## monoclinic Mg2Pd4Al3 (space group C2/m)
r2SCAN meta-GGA results
atomic volume: 16 Å3/atom